Simulation summary

Compound; System; Functional; Remark; net spin moment of the cell at charge +1 [Bohr magnetons]; Highest Hirshfeld atomic spin density, on N, q = +1 [Bohr magnetons]
N_O with added F near the a-SiO2/a-InGaZnO4 interface; d_int = 6.5 Å (in a-InGaZnO4, from interface #1); HSE06 hybrid DFT; "one site in one model; its depth differs with its charge"; 1; 0.61